Crystal & Symmetry & Case & Functional & Remark & Result \\
\hline
monoclinic Sn₃Si₃P₈ & Pm & - & HSE06 & - & mean density of states in a window of roughly ±0.4 eV centred on E_F 0.081 states/eV per atom \\
Ba3Sc2ZrO9 & P-3m1 & - & r²SCAN & - & mean density of states in a window of roughly ±0.4 eV centred on E_F 0.803 states/eV per atom \\
trigonal Ga₂NbZr₃C₂ & P3̄m1 & - & OFR2 & - & mean density of states in a window of roughly ±0.4 eV centred on E_F 0.366 states/eV per atom \\
trigonal TiMnSb₂ & P3̄m1 & spins up-up-down & BLYP+SOC & - & mean density of states in a window of roughly ±0.4 eV centred on E_F 0.944 states/eV per atom; highest spin moment of any atom 2.825 μ_B; max. abs. orbital moment on a single atom 0.047 μ_B; energy difference ΔE with respect to the FM-initialised solution 61.45 meV per Mn atom \\
HfZrTa6Ge4 & Amm2 & - & optB86b-vdW & - & mean density of states in a window of roughly ±0.4 eV centred on E_F 0.417 states/eV per atom \\
triclinic CrVB₂ & P1̄ & - & r²SCAN & - & mean density of states in a window of roughly ±0.4 eV centred on E_F 0.494 states/eV per atom; energy relative to the ordered C2/m structure -5.464 meV/atom \\
Nb2MoAl & Pm-3m & - & PBEsol & - & mean density of states in a window of roughly ±0.4 eV centred on E_F 0.781 states/eV per atom; energy relative to the ordered Fm3̄m structure -55.70 meV/atom \\
Pd2Ni & I4/mmm & no spin & HSE03 & - & mean density of states in a window of roughly ±0.4 eV centred on E_F 1.270 states/eV per atom \\
monoclinic V₄ZrHf & Cm & on the lattice of ZrTaV4 & optPBE-vdW & - & mean density of states in a window of roughly ±0.4 eV centred on E_F 1.622 states/eV per atom \\
tetragonal Rh₄La₂Si₄ON & P4/mmm & - & PBEsol & - & mean density of states in a window of roughly ±0.4 eV centred on E_F 0.393 states/eV per atom \\
hexagonal Ga₂Ni₃Sc & P6₃/mmc & - & mTASK & - & mean density of states in a window of roughly ±0.4 eV centred on E_F 0.420 states/eV per atom \\
rhombohedral Ga₄V₈BC₃ & R3m & +1.6% biaxial strain in the (0001) plane & revTPSS & - & mean density of states in a window of roughly ±0.4 eV centred on E_F 0.551 states/eV per atom \\
trigonal As₂WTe₃ & P3̄m1 & on the lattice of As2SbTe3 & MS2 & - & mean density of states in a window of roughly ±0.4 eV centred on E_F 0.657 states/eV per atom \\
BaSrPdAg3Ga4 & I212121 & +4.5% uniaxial strain along [001], other dimensions held & PBEsol & - & mean density of states in a window of roughly ±0.4 eV centred on E_F 0.542 states/eV per atom; strain energy E_s 10.73 meV/atom; σ_uniaxial (tensile > 0) 3.455 GPa \\
orthorhombic CoZrGe & Pnma & +1% biaxial strain in the (001) plane & HSE06 & - & mean density of states in a window of roughly ±0.4 eV centred on E_F 0.459 states/eV per atom; strain energy E_s 2.621 meV/atom; mean biaxial stress (tension positive) 2.801 GPa \\
monoclinic Sn₈PdCoLa₄ & Cm & - & BEEF-vdW & - & mean density of states in a window of roughly ±0.4 eV centred on E_F 0.610 states/eV per atom \\
rhombohedral Al₆Zn₂Sc₃Hf & R3m & - & PBEsol & - & mean density of states in a window of roughly ±0.4 eV centred on E_F 0.641 states/eV per atom \\
MoReS4 & P-3m1 & at 1.5 GPa & LDA & - & mean density of states in a window of roughly ±0.4 eV centred on E_F 0.552 states/eV per atom \\
Pd3NiSn2Sb6 & R-3 & on the lattice of Pd3AuSn2Sb6 & PBEsol & - & mean density of states in a window of roughly ±0.4 eV centred on E_F 0.454 states/eV per atom \\
triclinic Cu₂C₃S₃ & P1̄ & at 9 GPa & PBEsol & - & mean density of states in a window of roughly ±0.4 eV centred on E_F 0.287 states/eV per atom \\
cubic PbCo₄Fe₈Ge₃ & P4̄3m & - & PBEsol & - & mean density of states in a window of roughly ±0.4 eV centred on E_F 0.726 states/eV per atom; spin polarization near E_F -12.60 %; Voigt–Reuss–Hill shear modulus 78.03 GPa; aggregate Young's modulus Y (VRH) 208.0 GPa; elastic tensor component C11 257.9 GPa; elastic tensor component C12 182.1 GPa \\
SnHg2STe2 & C2/m & - & r²SCAN & - & mean density of states in a window of roughly ±0.4 eV centred on E_F 0.289 states/eV per atom \\
tetragonal TaZr₄Ge₃ & I4/mcm & - & LDA+SOC & - & mean density of states in a window of roughly ±0.4 eV centred on E_F 0.695 states/eV per atom \\
tetragonal Pt₇Mn & I4/mmm & +1.5% uniaxial strain along [001] & SOGGA11 & - & mean density of states in a window of roughly ±0.4 eV centred on E_F 1.125 states/eV per atom; highest spin moment of any atom 3.843 μ_B \\
orthorhombic Ni₅Co₆Ir & Cmmm & +4.5% uniaxial strain along [001] & HISS & doubtful: the run may have ended in a false, metastable or unconverged electronic or spin state & mean density of states in a window of roughly ±0.4 eV centred on E_F 0.330 states/eV per atom; spin polarization near E_F -36.06 %; highest spin moment of any atom 2.274 μ_B \\
orthorhombic AlRhCo₃Ti₃ & C222₁ & - & PBEsol & - & mean density of states in a window of roughly ±0.4 eV centred on E_F 0.935 states/eV per atom; spin polarization near E_F 15.96 %; highest spin moment of any atom 0.818 μ_B \\
tetragonal CrRb₂Cl₂Br₂ & I4/mmm & no spin & AM05 & - & mean density of states in a window of roughly ±0.4 eV centred on E_F 1.010 states/eV per atom \\
orthorhombic Al₄NP₂Sb & Amm2 & Pm order with 62% unlike pairs & AM05 & - & mean density of states in a window of roughly ±0.4 eV centred on E_F 0.153 states/eV per atom \\
tetragonal Cd₄Rh₂Mn & P4/mmm & - & r²SCAN & - & mean density of states in a window of roughly ±0.4 eV centred on E_F 0.460 states/eV per atom; Voigt–Reuss–Hill shear modulus 29.17 GPa; aggregate Young's modulus Y (VRH) 79.99 GPa; elastic tensor component C11 155.8 GPa; elastic tensor component C12 53.75 GPa; elastic tensor component C13 98.21 GPa \\
Cr2ZrTiN4 & C2/m & spins parallel & LDA (VWN) & - & mean density of states in a window of roughly ±0.4 eV centred on E_F 0.425 states/eV per atom; spin polarization near E_F -1.51 %; highest spin moment of any atom 1.954 μ_B \\
tetragonal AlPdZrLi & P4₂/mmc & - & LDA & - & mean density of states in a window of roughly ±0.4 eV centred on E_F 0.482 states/eV per atom \\
trigonal GaCo₃Fe₂ & P3̄m1 & - & LDA & - & mean density of states in a window of roughly ±0.4 eV centred on E_F 0.849 states/eV per atom; spin polarization near E_F -51.34 %; highest spin moment of any atom 2.600 μ_B \\